the orthorhombic BaZnF$_{4}$ (010)/cubic Lu$_{2}$Sn$_{2}$O$_{7}$ (110) interface was studied in r2SCAN+rVV10, where its work of separation equals 0.76 J/m², its shortest distance across equals 2.12 Å and its interface dipole equals -0.02 eV.
Cu(001) on Mo-ended Mo3Si(001) (A15 structure) was studied in r2SCAN+rVV10, where its work of separation equals 3.99 J/m², its work of adhesion (at most twice the metal's surface energy) equals 3.99 J/m², its contact angle equals 13 degrees and its spacing equals 1.18 Å.
Immm LiC(101) on I-42d AgInTe2(110) was studied in r2SCAN+rVV10, where its work of separation equals 0.34 J/m², its shortest distance across equals 2.19 Å and its interface dipole equals -1.84 eV.
Within r2SCAN+rVV10, the hexagonal YSF (0001)/monoclinic Zn$_{3}$Mo$_{2}$O$_{9}$ (001) interface is found to have a work of separation of 1.00 J/m², a shortest distance across of 1.90 Å and an interface dipole of 1.47 eV.